Simulation summary

According to ωB97X-D3(BJ), gaseous MoCl2(CO)3⁻ (doublet, anion of: tricarbonyldichloromolybdenum) has a smallest ∠(C–Mo–Cl) of 88 degrees, a max. bond angle C-Mo-Cl of 174 degrees and a Cl–Mo–Cl angle of 95 degrees.